Simulation summary

Pd13B2 in P-1, (01-1) slab by RPBE => WF 4.4 eV
Pr2Rh3Ge in R-3m, (11-23) slab by DFT (r2SCAN) => WF 3.2 eV
Zr6N in P-31m, (10-10) surface by r²SCAN+rVV10 => WF 3.2 eV
Hf4TaOs5 in P4/mmm, (215) slab by DFT (r2SCAN) => WF 3.8 eV
TiCu2P in I4_1/amd, (112) slab by DFT (r2SCAN) => WF 4.3 eV
BiIn3Te2 in I4/mmm, (211) slab by r²SCAN+rVV10 => WF 4.4 eV
Ni3ZnC in Pm-3m, (310) surface, no spin by DFT (r2SCAN) => WF 4.9 eV
W2Al in I4/mcm, (001) slab by DFT (r2SCAN) => WF 4.4 eV
SnTe2 in I4/mcm, (201) surface by r²SCAN+rVV10 => WF 4.9 eV
YSn2 in Cmcm, (130) slab by DFT-PBEsol => WF 3.9 eV
TiNb2C2 in C2/c, (11-1) slab by DFT (r2SCAN) => WF 3.4 eV
TiNbGa in P63/mmc, (21-30) surface by DFT (r2SCAN) => WF 4.3 eV
BiInO2 in P6_3/mmc, (10-10) slab by r²SCAN+rVV10 => WF 3.9 eV
ThNbGe2 in Pnma, (112) slab by r²SCAN+rVV10 => WF 4.1 eV
Sc2BiTe in P63/mmc, (10-12) surface by DFT (r2SCAN) => WF 3.0 eV
Nb2Ni7 in C2/m, (20-1) slab, no spin by DFT (r2SCAN) => WF 4.5 eV
Er3CuGa2Al3 in P-62m, (10-10) surface by DFT (r2SCAN) => WF 3.4 eV
HfZr4TiSi4 in P4/m, (310) surface by DFT (r2SCAN) => WF 3.8 eV
Ni2GaS3 in Cc, (010) slab by DFT (r2SCAN) => WF 5.4 eV
α-tantalum, (110) slab by DFT (r2SCAN) => WF 4.8 eV [experiment: work function 4.8 eV (bcc, single crystal, (110) face, thermionic emission)]
TaRhGa in P6_3/mmc, (11-24) slab by DFT (r2SCAN) => WF 4.4 eV
Zr4NbTe4 in I4/m, (120) slab by DFT (r2SCAN) => WF 3.5 eV
BaPd2Zn2 in Fddd, (133) slab by DFT (r2SCAN) => WF 3.3 eV
Cu5Au4Al in P4/m, (111) slab by DFT (r2SCAN) => WF 4.7 eV